DFT results

Compound	Symmetry	Case	Theory	Remark	Isotropic component of the ¹⁷⁷Hf hyperfine tensor [MHz]	¹⁷⁷Hf anisotropic hyperfine parameter b (A∥ = a + 2b) [MHz]
monoclinic HfO2	P21/c	In on Hf's site next to interstitial H, charge +1, spin 1/2, about C1 symmetry, nucleus: Hf with 7 O at 2.07 to 2.20 Å, 2.07 Å from the atom with the most spin	r²SCAN on HSE06 geometries	the isotropic part lacks core polarization	-21.3	0.69